Within DD-RSH-CAM, Mo on Ta's site in Ta3N5 in Cmcm (on the 8f site with 6 N neighbours at a mean 2.09 Å) is found to have a most positive stable charge of 1 e and a lowest charge state that is stable of -1 e.
Within HSE, substitutional arsenic on the oxygen site in trigonal lithium niobate (remark: a further charge may be stable; not checked against measurements) is found to have a most positive stable charge of 3 e and a lowest charge state that is stable of -1 e.
Within HSE, Nb on Si's site in zinc-blende GeSi in F-43m (remark: a charge may not be stable) is found to have a most positive stable charge of 1 e.
Br on Se's site in zinc-blende ZnSe in F-43m was studied in HSE (remark: this method missed its lab check), where its most positive stable charge equals 1 e and its lowest charge state that is stable equals 0.00 e.